DFT results

| compound | symmetry | system | functional | remark | result | lab value |
|---|---|---|---|---|---|---|
| D022 titanium trialuminide(1 0 0) surface | I4/mmm | d_slab = 9.6 Å | DFT-LDA | - | workfunction 4.42 eV | - |
| VCr | Pm-3m | - | GGA-PBEsol | - | average volume per atom 11.9 Å^3/atom | - |
| orthorhombic platinum silicide(1 0 0) surface | - | d_slab = 8.4 Å | GGA-PBEsol | - | electronic DOS in a window of about ±0.2 eV centered on the Fermi energy 0.317 states/eV per atom | - |
| GaAl2F9 | Cmmm | - | r²SCAN | - | unit-cell parameter a 5.163 angstrom; cell parameter along the b axis 15.50 angstrom | - |
| CaMgTe2(11-20) surface | P3m1 | d_slab = 11.8 Å | LAK | - | conduction band minimum below the vacuum level 2.52 eV | - |
| FeSi-type cobalt monosilicide(0 0 1) surface | - | d_slab = 6.6 Å | GGA-PBE | - | workfunction 4.56 eV | CoSi (P213): work function = 4.87 eV (polycrystal) |
| Si3C(11-20) surface | R3m | d_slab = 3.4 Å | GGA-PBE | - | E_vac − E_VBM 5.01 eV | - |
| InGa2P3(1 1 0) surface | Cmc21 | d_slab = 3.9 Å | HSE06@PBE | - | conduction band minimum below the vacuum level 3.22 eV | - |
| CoPdAs(0 0 1) surface | Pnma | d_slab = 10.4 Å | GGA-PBEsol | doubtful | electronic DOS in a window of about ±0.2 eV centered on the Fermi energy 0.616 states/eV per atom | - |
| GaAlAs2 | P3m1 | Si_As defect (site 1 of 6), 1 in every 18 substituted | HSE | doubtful | net magnetic moment of the simulation cell (spin only) 0.000 Bohr magnetons; largest single-site spin moment (m_max) 0.000 Bohr magnetons | - |
| CuAl7 | C2/m | In_Al defect (site 1 of 4), 1 in every 21 substituted | GGA-PBEsol | - | electronic DOS in a window of about ±0.4 eV centered on the Fermi energy 0.376 states/eV per atom | - |
| YbSi | Cmcm | neutral O_i defect, supercell size: 32 atoms, chemical potential limit: Si-rich | r²SCAN | - | defect formation energy -4.76 eV | - |
| Al2SbAs | P4mm | 2D form, number of layers: 2 | DFT-LDA | - | calculated electronic band gap 0.00 eV | - |
| Lu2InAl2As(0 1 0) surface | Amm2 | d_slab = 6.3 Å | PBE+D3 | doubtful: it includes the strain energy of another functional's geometry | γ_surf 1.16 J m⁻² | - |
| RbCuBr3(0 1 0) surface | Pbcn | d_slab = 6.1 Å | GGA-PBEsol | not the ground state | γ_surf 0.09 J m⁻² | - |
| thortveitite (scandium disilicate) | C2/m | (1 1 0) surface, d_slab = 15.1 Å | DFT-LDA | - | E_vac − E_VBM 7.51 eV | - |
| AlInGa2S6 | R3 | Ge substituting for Ga (site 1 of 2), 1 in 6 | GGA-PBEsol | - | unit-cell parameter a 6.222 angstrom; cell length c 16.88 angstrom; mean dopant–neighbour distance over the 6 closest atoms 2.539 angstrom; change in cell volume per atom 0.904 % | - |
| NaAlGe(1 0 0) surface | P4/nmm | d_slab = 8.3 Å | PET-OMAD-S (machine-learned potential) | - | γ_surf 0.64 J m⁻² | - |
| ScSbSe2Te | R3m | sheet, 1 layer | DFT-LDA | - | calculated direct band gap 0.535 eV | - |
| NiPt3As8 | R-3 | - | GGA-PBEsol | - | electronic DOS in a window of about ±0.4 eV centered on the Fermi energy 0.138 states/eV per atom; G_Hill 85.29 GPa; aggregate Young's modulus Y (VRH) 214.6 GPa; formation energy referenced to the Pa-3 phases of PtAs2 and NiAs2 12.04 meV atom⁻¹; Poisson's ratio (Hill) 0.258; isotropic aggregate VP 5.125 km s⁻¹ | - |
| BiSb5Te9 | Cm | 2D form, number of layers: 2 | PBE+D4 | - | conduction band minimum below the vacuum level 4.36 eV | - |
| Al2PAs(11-20) surface | R3m | d_slab = 4.0 Å | GGA-PBE | - | γ_surf 0.62 J m⁻² | - |
| Ge5Si3 | P3m1 | As_Ge defect (site 5 of 5), 1 in every 20 substituted | MACE-MPA-0 (machine-learned potential) | - | ΔE_sub 0.05 eV | - |
| AlB2N3 | Cmc21 | neutral V_Al defect, 48-atom supercell, referenced to the pure elements | SevenNet-0 (machine-learned potential) | - | defect formation energy 6.13 eV | - |